Simulation summary

compound & method & remark & result \\
\hline
a-Si$_{0.85}$Al$_{0.09}$Sr$_{0.06}$O$_{1.9}$ & r²SCAN+rVV10 & a learned potential made the glass & Born effective charge averaged over Al atoms 2.66 e; Born effective charge averaged over O atoms -1.63 e; Born effective charge averaged over Si atoms 3.18 e; Born effective charge averaged over Sr atoms 2.40 e \\
amorphous Al68Lu32 oxide & r²SCAN+rVV10 & a learned potential made the glass & Born effective charge averaged over Al atoms 2.76 e; Born effective charge averaged over Lu atoms 3.54 e; Born effective charge averaged over O atoms -2.00 e \\
amorphous Zr74Hf20Si6 oxide & r²SCAN+rVV10 & a learned potential made the glass & Born effective charge averaged over Hf atoms 5.04 e; Born effective charge averaged over O atoms -2.51 e; Born effective charge averaged over Si atoms 3.63 e; Born effective charge averaged over Zr atoms 5.12 e \\
a-Ge$_{0.19}$As$_{0.17}$Se$_{0.64}$ & r²SCAN+rVV10 & a learned potential made the glass & Born effective charge averaged over As atoms 1.58 e; Born effective charge averaged over Ge atoms 2.37 e; Born effective charge averaged over Se atoms -1.12 e \\
a-Zn$_{0.34}$In$_{0.3}$Zr$_{0.25}$Ga$_{0.11}$O$_{1.46}$ & r²SCAN+rVV10 & a learned potential made the glass & Born effective charge averaged over Ga atoms 2.98 e; Born effective charge averaged over In atoms 3.30 e; Born effective charge averaged over O atoms -2.26 e; Born effective charge averaged over Zn atoms 2.14 e; Born effective charge averaged over Zr atoms 4.98 e \\
amorphous silicon boron oxynitride (B/(Si+B) = 0.13, N/(N+O) = 0.57) & r²SCAN+rVV10 & a learned potential made the glass & Born effective charge averaged over B atoms 2.15 e; Born effective charge averaged over N atoms -2.19 e; Born effective charge averaged over O atoms -1.85 e; Born effective charge averaged over Si atoms 3.21 e \\
a-Al$_{0.32}$Zn$_{0.25}$P$_{0.23}$B$_{0.2}$O$_{1.6}$ & r²SCAN+rVV10 & a learned potential made the glass & Born effective charge averaged over Al atoms 2.81 e; Born effective charge averaged over B atoms 2.15 e; Born effective charge averaged over O atoms -1.65 e; Born effective charge averaged over P atoms 3.47 e; Born effective charge averaged over Zn atoms 2.10 e \\
a-Si$_{0.39}$Te$_{0.61}$ & r²SCAN+rVV10 & a learned potential made the glass & Born effective charge averaged over Si atoms 1.46 e; Born effective charge averaged over Te atoms -0.93 e \\
a-Ta$_{0.52}$Ga$_{0.26}$Ti$_{0.22}$O$_{2.13}$ & r²SCAN+rVV10 & a learned potential made the glass & Born effective charge averaged over Ga atoms 3.36 e; Born effective charge averaged over O atoms -2.39 e; Born effective charge averaged over Ta atoms 6.07 e; Born effective charge averaged over Ti atoms 4.89 e \\
a-Si$_{0.67}$P$_{0.28}$K$_{0.05}$O$_{2.06}$ & r²SCAN+rVV10 & a learned potential made the glass; the cells have voids & Born effective charge averaged over K atoms 1.23 e; Born effective charge averaged over O atoms -1.55 e; Born effective charge averaged over P atoms 3.38 e; Born effective charge averaged over Si atoms 3.27 e \\
a-Hf$_{0.79}$Zr$_{0.15}$Ba$_{0.06}$O$_{1.94}$ & r²SCAN+rVV10 & a learned potential made the glass & Born effective charge averaged over Ba atoms 2.92 e; Born effective charge averaged over Hf atoms 4.95 e; Born effective charge averaged over O atoms -2.50 e; Born effective charge averaged over Zr atoms 5.05 e \\
a-In$_{0.69}$Zn$_{0.31}$O$_x$ & r²SCAN+rVV10 & a learned potential made the glass & Born effective charge averaged over In atoms 3.24 e; Born effective charge averaged over O atoms -2.16 e; Born effective charge averaged over Zn atoms 2.14 e \\
amorphous Hf54Ti22Ta13Zr11 oxide & r²SCAN+rVV10 & a learned potential made the glass & Born effective charge averaged over Hf atoms 5.17 e; Born effective charge averaged over O atoms -2.51 e; Born effective charge averaged over Ta atoms 5.95 e; Born effective charge averaged over Ti atoms 4.87 e; Born effective charge averaged over Zr atoms 5.29 e \\
amorphous Al76Mg24 oxide & r²SCAN+rVV10 & a learned potential made the glass & Born effective charge averaged over Al atoms 2.68 e; Born effective charge averaged over Mg atoms 2.02 e; Born effective charge averaged over O atoms -1.82 e \\
a-Si$_{0.71}$K$_{0.29}$O$_{1.57}$ & r²SCAN+rVV10 & a learned potential made the glass & Born effective charge averaged over K atoms 1.17 e; Born effective charge averaged over O atoms -1.59 e; Born effective charge averaged over Si atoms 3.03 e \\
amorphous H40N30B20Si10 at 2.261 g/cm³ & r²SCAN+rVV10 & a learned potential made the glass & Born effective charge averaged over B atoms 1.72 e; Born effective charge averaged over H atoms -0.08 e; Born effective charge averaged over N atoms -2.00 e; Born effective charge averaged over Si atoms 2.88 e \\
a-B$_{0.52}$Si$_{0.35}$Ca$_{0.13}$O$_{1.61}$ & r²SCAN+rVV10 & a learned potential made the glass; the cells have voids & Born effective charge averaged over B atoms 2.21 e; Born effective charge averaged over Ca atoms 2.32 e; Born effective charge averaged over O atoms -1.60 e; Born effective charge averaged over Si atoms 3.22 e \\
a-In$_{0.73}$Si$_{0.14}$W$_{0.13}$O$_{1.77}$ & r²SCAN+rVV10 & a learned potential made the glass & Born effective charge averaged over In atoms 3.36 e; Born effective charge averaged over O atoms -2.08 e; Born effective charge averaged over Si atoms 3.38 e; Born effective charge averaged over W atoms 5.66 e \\
a-Ti$_{0.58}$Nb$_{0.23}$Bi$_{0.14}$Si$_{0.05}$O$_{2.04}$ & r²SCAN+rVV10 & a learned potential made the glass & Born effective charge averaged over Bi atoms 4.63 e; Born effective charge averaged over Nb atoms 6.27 e; Born effective charge averaged over O atoms -2.63 e; Born effective charge averaged over Si atoms 4.13 e; Born effective charge averaged over Ti atoms 5.23 e \\
an amorphous solid of 69.1% In2O3, 14.1% SnO2, 16.7% ZnO by moles & r²SCAN+rVV10 & a learned potential made the glass & Born effective charge averaged over In atoms 3.26 e; Born effective charge averaged over O atoms -2.15 e; Born effective charge averaged over Sn atoms 4.03 e; Born effective charge averaged over Zn atoms 2.16 e \\
amorphous Sr31B28Al23Si18 oxynitride with 42% N & r²SCAN+rVV10 & a learned potential made the glass & Born effective charge averaged over Al atoms 2.56 e; Born effective charge averaged over B atoms 1.84 e; Born effective charge averaged over N atoms -2.18 e; Born effective charge averaged over O atoms -1.94 e; Born effective charge averaged over Si atoms 3.07 e; Born effective charge averaged over Sr atoms 2.45 e \\
amorphous Si67Zr24B9 oxynitride with 16% N & r²SCAN+rVV10 & a learned potential made the glass & Born effective charge averaged over B atoms 2.21 e; Born effective charge averaged over N atoms -2.20 e; Born effective charge averaged over O atoms -1.91 e; Born effective charge averaged over Si atoms 3.38 e; Born effective charge averaged over Zr atoms 4.49 e \\
a-Zr$_{0.67}$Ge$_{0.05}$Te$_{0.28}$O$_2$ & r²SCAN+rVV10 & a learned potential made the glass & Born effective charge averaged over Ge atoms 3.71 e; Born effective charge averaged over O atoms -2.45 e; Born effective charge averaged over Te atoms 4.20 e; Born effective charge averaged over Zr atoms 5.24 e \\
amorphous Sn49In35Ge16 oxide & r²SCAN+rVV10 & a learned potential made the glass & Born effective charge averaged over Ge atoms 3.66 e; Born effective charge averaged over In atoms 3.38 e; Born effective charge averaged over O atoms -2.07 e; Born effective charge averaged over Sn atoms 4.11 e \\